First-principles data

According to r²SCAN, the Ge-Si pair (Ge_Zr–Si_Zr) in monoclinic ZrO₂ (No. 14) (charge -2, C1 symmetry, local vibrational mode: the 3rd highest of 3, mainly a stretch of O-Si) (remark: its lab check passed, but had no case like this; the structure may be metastable in r2SCAN) has a ²⁸Si→³⁰Si isotope shift of the harmonic frequency for the defect's Si atom of -6.4 cm⁻¹ and a Δω_harm (¹⁶O → ¹⁸O at an O site 1.65 Å from the defect Si) of -29.8 cm⁻¹. According to HSE06 on r²SCAN geometries, a Ga atom (bonded to 5 O at 1.85 to 2.29 Å) in amorphous In-Ga oxide (In:Ga = 2:1) (defect-free, quenched sample 4) (remark: such values missed their lab check; a learned potential made the glass) has a ⁷¹Ga quadrupole coupling constant (C_Q) of 20.2 MHz. At the HSE06-D3(BJ)//r²SCAN+rVV10 level, the etch step Br2(g) → Br (held as an anion, near the surface but with no covalent bond to it) + Br (on a further Si and its neighbour Si), with the surface's Si-Si parted (the first reaction of Br2 near the Si-Si dimer bond of (*Si)2(*SiH)SiBr) on Si(100)-(2×1), with one H on each dimer atom (1.18 nm² cell) (remark: not checked against measurements) shows a reactant adsorption energy (negative if bound) of -0.44 eV and a reaction energy from separated reactants to product of -0.09 eV. According to PBEsol ΔSCF on r²SCAN+rVV10 geometries, an I atom (in H2ISi; bonded to Si; accepting an H bond from O) of reacted SiH2I2 (split into H2ISi (on Ge) and I (on Si)) on (OH + H)/Si₀.₅Ge₀.₅(100) (Si–OH and Ge–H on each dimer, alternate sides of the row) (adsorbate coverage of 0.82 per nm²) (remark: its lab check passed, but had no case like this; one random arrangement of the alloy; other products may be lower) has a BE(I 3d5/2) relative to E_vac of the surface prior to adsorption (single-line experimental calibration) of 624.71 eV. At the transition-state theory on r²SCAN+rVV10 level, the reaction O-H* + O-B(OH)2* → (O)2B(OH)* + H2O (condensation; following O-H* + BCl3 → O-BCl2* + HCl and then O-BCl2* + H2O → O-BCl(OH)* + HCl and then O-BCl(OH)* + H2O → O-B(OH)2* + HCl; the grafted B is bonded to one O of the surface) on a-SiO₂ with 4.1 OH/nm² (1.45 nm² surface cell) (remark: not checked against measurements; one patch of a glass that a learned potential made) shows a log10(k/s⁻¹) at 100 °C of 3.4, a log10(k/s⁻¹) at 200 °C of 5.3, a log10(k/s⁻¹) at 300 °C of 6.4 and a log10(k/s⁻¹) at 400 °C of 7.3. According to optB86b-vdW on r²SCAN geometries, Bi impurity in Nb₂N (No. 162) (rich limits from the elemental reference phases or the onset of spontaneous vacancy formation, neglecting secondary compound phases) (remark: the same calculation in r2SCAN missed its lab check; this route is in doubt) has an activation energy for Nb-vacancy-mediated diffusion at equilibrium under Nb-rich conditions, referenced to the most stable site of 5.59 eV and an equilibrium activation energy Q for diffusion via Nb vacancies in the N-rich limit, measured from its lowest-energy site of 4.01 eV. According to HSE06, the B-Be pair (B_Al–Be_Al) in wurtzite AlN (charge 0, spin 1/2, about C1 symmetry, nucleus: N with 1 B at 1.60 Å and 2 Al at 1.95 to 1.96 Å, with the most spin) has a ¹⁴N isotropic hyperfine coupling constant of 27.5 MHz, an axial part b of the ¹⁴N hyperfine interaction (A∥ = a_iso + 2b) of 37.1 MHz, a CQ(¹⁴N) of 4.95 MHz, an asymmetry of the EFG tensor of 0.44, a N↑ − N↓ in the atom's Voronoi cell of 0.795 electrons and a s contribution to the site's PAW-sphere spin magnetisation of 0.020 electrons. According to PBE0-D3(BJ)/SMD//B3LYP-D4, aqueous-phase Al–N bond scission by HF + H₃O⁺ in the AlN model cluster Al(NH₂)₂(NH₃)-NHAl(NH₂)₂(NH₃) (microsolvated by 3 additional H2O, c(preassociated etchant) = 1 mol/L, entering ligand first adds to the metal center) (remark: this method missed its lab check; the change with temperature is unreliable; the metal has fewer neighbors than in many solids, so may react far more easily than its film; the metal may hold too few waters; ωB97M-V's barriers on metals are below measured ones; forms with a further bridge, which can be much lower, were left out) has a common logarithm of the transition-state theory (TST) rate per bond per second with 1 molar pre-associated etchant at 80 °C of 2.4. According to r²SCAN+rVV10, the ligand transfer O* + MoF6 → O-MoF5* + F*, which hands F to a top In atom (originally bonded to 5 O) on bare bixbyite In2O3(111) (1.78 nm² cell) (remark: the ligand ends on another atom) has a F-In separation in the product between the intended bonding partners of 3.92 Å and a product-state length of the new Mo-O bond of 1.77 Å. At the optB88-vdW//rev-vdW-DF2 level, the reaction Mo(PhMe)2* → Mo(PhMe)* + PhMe* on Mo(110) precovered with 9.1 H per nm² (surface cell area 1.75 nm²) (remark: the same calculation in rev-vdW-DF2 missed its lab check on clean surfaces' barriers; the path may rise further; only an estimate, as no saddle converged) shows a transition-state energy relative to the adsorbed reactant of 0.92 eV. According to PBEsol, an interstitial Cr atom (Crᵢ) in zinc-blende GaAs (No. 216) (net charge: +1, number of unpaired electrons: 5) has a distance between Cr and its 4 nearest As neighbours of 2.54 Å, a radial force constant kr between Cr and each of its 4 nearest As neighbours of 3.8 eV/Å², a distance between Cr and its 6 nearest Ga neighbours of 2.88 Å and a radial force constant kr between Cr and each of its 6 nearest Ga neighbours of 1.0 eV/Å². At the ωB97M-V//ωB97X-D3(BJ) level, gas-phase protolytic ligand exchange between TaBr₅ and CH₃CH(CH₃)OH forming Ta(CH₃CH(CH₃)O)Br₄ and HBr shows an Eckart tunneling correction factor for the highest transition state at 100 °C of 1, an Eckart tunneling correction factor for the highest transition state at 200 °C of 1, an Eckart tunneling correction factor for the highest transition state at 300 °C of 1 and an Eckart tunneling correction factor for the highest transition state at 400 °C of 1.